Simulation summary

DFT-r2SCAN run on TiCr2Ag9 (P4/mmm) finished: density = 8.982 g/cm³, mean distance to the nearest neighbour = 2.886 Å, lattice constant a = 4.082 Å, lattice constant c = 12.46 Å, mean distance from the Ag site to its 12 nearest neighbours = 2.903 Å
SevenNet-0 (machine-learned potential) run on FeCo2Ni9 (P4/mmm), at 4 GPa finished: volume = 11 Å³ per atom
DD-RSH-CAM run on C18H10Cl2O2Se2 (P-1) finished: theoretical smallest direct gap = 2.767 eV
r2SCAN+rVV10 run on NbTa3B4 (Pmm2) finished: density of states within about 0.2 eV of the Fermi level = 0.201 states/eV per atom
DFT-r2SCAN run on Sc4BP2 (I4/mmm) finished: density of states within about 0.2 eV of the Fermi level = 0.573 states/eV per atom
PET-OMat-S (machine-learned potential) run on W3GaC2 (P6_3/mmc) finished: elastic constant C44 = 117.1 GPa, Poisson's ratio (Hill average) = 0.310, longitudinal speed of sound in a polycrystal = 4.981 km/s, transverse speed of sound in a polycrystal = 2.612 km/s, elastic Debye temperature = 374.0 K
DFT-PBEsol run on Co15AgSn4 (P4/mmm) finished: density of states within about 0.4 eV of the Fermi level = 1.521 states/eV per atom, spin polarisation near the Fermi level = -69.83 %, shear modulus (Hill average) = 70.90 GPa, Young's modulus (Hill average) = 189.9 GPa, elastic constant C11 = 253.1 GPa, elastic constant C12 = 170.3 GPa
DFT-r2SCAN run on HgMg2Zn2SeTe4 (Cm), -1% biaxial strain in the (010) plane finished: lattice constant a = 35.76 Å, lattice constant b = 4.454 Å, lattice constant c = 7.607 Å, density = 5.326 g/cm³, mean distance to the nearest neighbour = 2.644 Å, shortest distance from Mg to its first shell of neighbours = 2.544 Å
DFT-PBEsol run on Sc2Pt2Al (Immm) finished: formation energy = -1.1 eV per atom
OFR2 run on Ni5CdP (P4/mmm) finished: volume = 12 Å³ per atom
SevenNet-l3i5 (machine-learned potential) run on Ti4AuTl3 (P4/mmm) (remark: doubtful: it relaxed to a cell whose proportions differ from the given one's by over 8%) finished: volume = 20 Å³ per atom
DFT-r2SCAN run on Pt7Co (Fm-3m), on the lattice of Ru7Co finished: magnetic moment = 0.5 μB per atom